Calculated properties

At the r2SCAN meta-GGA level, Ta2Ru3Al (P4/mmm, No. 123) shows a formation energy per atom of -0.61 eV per atom.
At the r²SCAN-L level, HfZrCoNi (Amm2) shows a formation energy per atom of -0.41 eV per atom.
According to AM05, Ba3MgO4 (P6_3/mmc, No. 194) has a formation energy per atom of -2.40 eV per atom.
According to PET-OMat-S (machine-learned potential), CaYIr2 (P4/mmm, No. 123) has a formation energy per atom of -0.47 eV per atom.
According to MS1, Al6WO12 (R-3, No. 148) has a formation energy per atom of -2.82 eV per atom.
According to HSE06 hybrid DFT, Sr2ScO4 (I4/mmm, No. 139) has a formation energy per atom of -2.72 eV per atom.
At the vdW-DF3-opt1 level, Zn2CdTe3 (Cmc2_1, No. 36) shows a formation energy per atom of -0.38 eV per atom.
At the HSE06 hybrid DFT level, Sn6S3Te2Se (Cm) shows a formation energy per atom of -0.32 eV per atom.